Sn2Ta3Hf3 (R32) was studied in r²SCAN+D3(BJ)+SOC, where its density of states within about 0.4 eV of the Fermi level equals 1.046 states/eV per atom and its energy of mixing from Hf3Sn and Ta3Sn in the Pm-3n structure equals 55.23 meV/atom. Within hybrid DFT (HSE06), CrB2 (P63/mmc) is found to have a density of states within about 0.4 eV of the Fermi level of 0.237 states/eV per atom.